First-principles data

Formula & Space group & Case & Functional & Remark & Result \\
\hline
HfO2 & Pca21 & C on O's site next to N on O's site, charge +1, at a 4-fold site of O, C1 symmetry, local vibrational mode: the only one, mainly a stretch of N-C & r²SCAN & its lab check passed, but had no case like this & harmonic ¹⁴N → ¹⁵N isotope shift for the defect N atom -20.5 cm-1; harmonic isotopic shift Δν relative to ¹²C on ¹³C labeling of the defect's C atom -28.3 cm-1 \\
hexagonal GaN & - & N(i)–B(Ga) center, charge -1, Cs symmetry, local vibrational mode: the 2nd highest of 10, shared by the defect's N and B & r²SCAN & - & change in harmonic wavenumber when the defect's boron-11 atom is replaced by boron-10 9.2 cm-1; harmonic ¹⁴N → ¹⁵N isotope shift for the defect N atom -10.1 cm-1; Δω_harm (¹⁴N → ¹⁵N, one N at 1.48 Å from the defect N) -8.4 cm-1 \\
beta-Ga2O3 & - & Ti(Ga)–Si(Ga) center, charge +1, at a 4-fold site of Ga and a 6-fold site of Ga, Cs symmetry, local vibrational mode: the 3rd highest of 4 & r²SCAN & its lab check passed, but had no case like this & change in harmonic wavenumber when the defect's silicon-28 atom is replaced by silicon-30 -8.8 cm-1 \\
zinc-blende GaAs & F-43m & V(Ga)–N(As) center, charge -3, C3v symmetry, local vibrational mode: the 2nd highest of 2 & r²SCAN & - & harmonic ¹⁴N → ¹⁵N isotope shift for the defect N atom -3.7 cm-1 \\
2H-WSe2 & - & H(i)–Re(W) center, 2H polytype, at the measured lattice, charge 0, C2v symmetry, local vibrational mode: the 2nd highest of 3 & r²SCAN & - & Δω_harm (H→D at the defect) -378.1 cm-1; harmonic frequency ratio r = ω(H)/ω(D) for deuterium substitution of the defect's hydrogen 1.410 \\
molybdenite (MoS2) & P63/mmc & F(S)–C(S) center, 2H polytype, at the measured lattice, charge -1, Cs symmetry, local vibrational mode: the 4th highest of 4, in a phonon gap & r²SCAN & its lab check passed, but had no case like this & harmonic isotopic shift Δν relative to ¹²C on ¹³C labeling of the defect's C atom -0.3 cm-1 \\
zinc-blende InP & - & O(P)–N(P) center, charge +1, Cs symmetry, local vibrational mode: the 6th highest of 6, in a phonon gap & r²SCAN & its lab check passed, but had no case like this; the structure may be metastable in r2SCAN & harmonic ¹⁶O → ¹⁸O isotope shift for the defect O atom -9.9 cm-1 \\
4H-SiC & P63mc & Sc on Si's site next to interstitial F, 4H polytype, charge -2, Cs symmetry, local vibrational mode: the highest of 4, mostly of atoms other than the defect's F & r²SCAN & - & harmonic wavenumber shift on replacing ¹²C with ¹³C at a neighboring site 2.24 Å from the defect F atom -33.9 cm-1 \\
A-type La2O3 & - & H(i)–Al(La) center, charge -1, Cs symmetry, local vibrational mode: the 4th highest of 7, mainly a stretch of O-Al & r²SCAN & its lab check passed, but had no case like this & harmonic wavenumber shift Δν for ¹⁸O-for-¹⁶O substitution at one oxygen atom 1.78 Å from the defect's aluminum -12.0 cm-1 \\
monoclinic ZrO2 & P21/c & Si on Zr's site, charge -1, C1 symmetry, local vibrational mode: the 2nd highest of 2, mainly a stretch of O-Si & r²SCAN & its lab check passed, but had no case like this; may lie within the host's longitudinal optical band & change in harmonic wavenumber when the defect's silicon-28 atom is replaced by silicon-30 -6.3 cm-1 \\
alpha-Al2O3 & R-3c & V(O)–C(O) center, charge -1, C1 symmetry, local vibrational mode: the highest of 2 & r²SCAN & its lab check passed, but had no case like this & harmonic isotopic shift Δν relative to ¹²C on ¹³C labeling of the defect's C atom -34.0 cm-1 \\
C-type Y2O3 & - & Si(Y)–N(O) center, charge +1, C1 symmetry, local vibrational mode: the 3rd highest of 5, shared by the defect's Si and N & r²SCAN & its lab check passed, but had no case like this & change in harmonic wavenumber when the defect's silicon-28 atom is replaced by silicon-30 -9.6 cm-1; harmonic ¹⁴N → ¹⁵N isotope shift for the defect N atom -3.0 cm-1; harmonic wavenumber shift Δν for ¹⁸O-for-¹⁶O substitution at one oxygen atom 1.69 Å from the defect's silicon -18.5 cm-1 \\
zinc-blende CdTe & - & H(i)–H(i) center, charge 0, D2d symmetry, local vibrational mode: the 2nd highest of 5, mainly a rattling of the whole H2 molecule, 2-fold degenerate & r²SCAN & - & change in harmonic vibrational wavenumber upon substituting deuterium for both hydrogen atoms in the defect -139.5 cm-1; harmonic frequency ratio r = ω(H,H)/ω(D,D) for the doubly deuterated defect 1.410 \\